First-principles data

GaYN2 in No. 160, cell parameters taken from ScGaN2; MS1; theoretical minimum vertical band gap: 2.095 eV
BaPt2Al2 in I4/mmm; r2SCAN+SOC; heat of formation: -0.97 eV/atom
Cd5SrO6 in No. 12; DFT (PBEsol); Hill-averaged shear modulus GH: 50.06 GPa; E_Hill: 133.3 GPa; max. Γ phonon freq. (computed cell): 452.5 1/cm; ν (Hill average): 0.331; vL (polycrystal): 5.086 km/s; transverse elastic wave velocity in the polycrystal: 2.555 km/s
ordered Hf0.5Ti0.5Cu2In in No. 123; PET-OMat-S (machine-learned potential); Hill-averaged shear modulus GH: 46.79 GPa; E_Hill: 123.8 GPa; elastic tensor component C11: 197.4 GPa; elastic tensor component C12: 51.18 GPa; elastic tensor component C13: 100.9 GPa; elastic tensor component C33: 150.3 GPa